Calculated properties

* cubic Laves phase YCo2 (Fd-3m), Sr substituting for Y, 6.25% Sr: DFT (PBEsol) a 7.074 Å, average bond length at the dopant site (16 nearest neighbors) 3.003 Å, per-atom volume change ΔV/V_0 0.558 %
* MgZn5S5Se (Pm): DFT (r2SCAN) theoretical largest spacing between adjacent energy levels near the Fermi level 2.497 eV, theoretical occupied-unoccupied gap 2.497 eV
* BiIn2SbTe6, two-dimensional crystal: TASK (remark: doubtful) electron affinity χ 4.31 eV
* HfTi2V2N5 (I4/mmm), (110) surface, 6.3 Å film: DFT (LDA) (remark: doubtful: it includes the strain energy of another functional's geometry) surface formation energy 1.73 J/m2
* Hf3Ti2In3 (P63/mcm): HSE12s N(E) within ~0.4 eV of E_F 0.771 states/eV per atom
* Ta3CSe3 (R-3), sheet, 2 layers: r2SCAN+D3(BJ) mean nearest-neighbor separation 2.344 Å, vertical distance between the top and bottom atoms 14.99 Å, mean interlayer distance 9.085 Å
* CdZn4S5 (Imm2): DFT (r2SCAN) ΔH_f -0.95 eV atom⁻¹
* MgLa4Ag2Zn (C2/m): DFT (r2SCAN) theoretical bandgap 0.00 eV
* Hf3Ti2S5Se5 (Cm): r2SCAN+D3(BJ) V/N 22.7 A^3/atom
* (10-11)-oriented MgBe2N2 surface (P-3m1), 9.1 Å film: hybrid DFT (HSE06) mean nearest-neighbor separation 1.814 Å, distance between the top and bottom atomic planes of the slab 7.679 Å, shortest interatomic distance d_min 1.679 Å
* delafossite CuInO2 (R-3m), Re substituting for In, 1 in 7: hybrid DFT (HSE06) (remark: doubtful: it includes the strain energy of another functional's geometry) energy of substitution 2.72 eV
* Rh2NiInC (P4/mmm), neutral Ni vacancy, 30-atom cell, from the pure elements: DFT (PBEsol) formation energy 0.67 eV
* In2MnZnF6 (Fm-3m), cadmium on the zinc site, 1 in 4: hybrid DFT (HSE06) total spin moment m_s of the cell 20 μ_B, maximum atom-resolved spin moment 4.469 μ_B
* InAl6P4As3 (R3m), neutral As vacancy (site 3 of 3), 42-atom cell: DFT (r2SCAN) total spin moment m_s of the cell 1 μ_B, maximum atom-resolved spin moment 0.093 μ_B
* InGaS2 (Cm): mBEEF average electron effective mass 0.37 mₑ
* (11-20)-oriented Zr2InN surface (R-3m), 8.1 Å film: HSE12s N(E) within ~0.2 eV of E_F 0.497 states/eV per atom